First-principles data

Within r2SCAN, a neutral N interstitial in AlB2-type TiB2 (P6/mmm) (24-atom cell, Ti-rich) is found to have a defect formation energy of 4.79 eV.
Within MACE-MPA-0 (machine-learned potential), neutral zinc on the magnesium site (Zn_Mg) in MgCdZnTe3 (magnesium cadmium zinc telluride) (P3m1) (24-atom supercell, referenced to the pure elements) is found to have a defect formation energy of 0.85 eV.
A neutral nitrogen monovacancy (V_N) (next to 4 In and 2 Y) in YIn3N4 (yttrium indium nitride) (Pm-3m) (32-atom supercell, referenced to the pure elements) was studied in PBEsol, where its defect formation energy equals 1.29 eV.
Within PBEsol, a neutral Pt vacancy in L10 PtFe (P4/mmm) (32-atom cell, Pt-rich) (remark: not the ground state) is found to have a defect formation energy of 2.50 eV.
Within MACE-MPA-0 (machine-learned potential), a neutral Si-on-C antisite (next to 3 Ge and 1 Si) in Si2CGe (R3m) (32-atom cell, from the pure elements) (remark: doubtful: it includes the strain energy of another functional's geometry) is found to have a defect formation energy of -0.13 eV.
A neutral Si-on-Ge antisite (next to 1 Ge and 3 Si) in Ge3Si5 (Cmm2) (32-atom cell, Ge-rich) was studied in r2SCAN, where its defect formation energy equals -0.04 eV.
Neutral fluorine in an interstitial position (F_i) in Ga2AlN3 (gallium aluminum nitride) (P63mc) (36-atom supercell, referenced to the pure elements) was studied in PBE, where its defect formation energy equals 0.60 eV.
A neutral germanium monovacancy (V_Ge) (site 2 of 7) in Ge7Si (P3m1) (32-atom simulation cell, Si-rich chemical potentials) was studied in MACE-MPA-0 (machine-learned potential), where its defect formation energy equals 1.83 eV.